Calculated properties

Calculations on the reaction O-H* + Ru(EtCp)2 → O-Ru(EtCp)* + EtCpH (Ru(EtCp)2 = bis(ethylcyclopentadienyl)ruthenium) at a full inhibitor layer of octylphosphonic acid (bound by OctPO3H2 + OH* → PC8H18O3* + H2O; 4.1 per nm²), less one molecule per cell, on OH-terminated amorphous SiO2 (4.1 OH nm⁻²) (1.45 nm² surface unit cell, gas-phase pressure of 10 Pa) with transition-state theory on HSE06-D3(BJ)//r²SCAN+rVV10 (remark: not checked against measurements; from a constrained structure, not a true saddle; one patch of a glass that a learned potential made; the reference layer relaxed to a lower form; the slab has a lower form; with estimated vibrations) yield a log10 of the first-order rate constant for reaction of the adsorbed species, in s⁻¹, at 250 °C of -24.5.
With transition-state theory on ωB97M-V//r²SCAN+rVV10, we obtain for the reaction O-H* + Mo(NtBu)2(NMe2)2 → O-Mo(NtBu)(NHtBu)(NMe2)2* (Mo(NtBu)2(NMe2)2 = bis(tert-butylimido)bis(dimethylamido)molybdenum) on OH-terminated amorphous HfO2 (6.7 OH nm⁻²) (2.39 nm² surface unit cell, gas-phase pressure of 10 Pa) (remark: r2SCAN+rVV10 missed its lab check on sticking probabilities; one patch of a glass that a learned potential made; with estimated vibrations) a log10 of the first-order rate constant for reaction of the adsorbed species, in s⁻¹, at 250 °C of 7.5.